Calculated properties

Calculations on Rb2AgAsCl6 (Fm-3m, cubic) with DFT-HSE06 yield a calculated band gap of 1.98 eV.
Calculations on Ca3Pt2Sb3 (Cmcm, orthorhombic) with DFT-r2SCAN yield a calculated band gap of 0.00 eV.